Calculated properties

La₂Zn₃Ge (Fmmm, orthorhombic); r2SCAN; D(EF): 0.56 per eV per atom
V4AuZnC2 (P-6m2); r2SCAN; D(EF): 0.45 per eV per atom
Sr₃Ge₂Si₂ (C2/m, monoclinic); r2SCAN; D(EF): 0.27 per eV per atom
AgGaSn3 (C2/m); r2SCAN; D(EF): 0.35 per eV per atom